Calculated properties

Crystal & Space group & Method & Field gradient Vzz (Fe) [×10²¹ V/m²] & Field gradient's asymmetry (Fe) \\
\hline
intermetallic FeCo$_5$Pt$_{12}$ & Cmmm & DFT-r2SCAN & -1.11 & 0.06 \\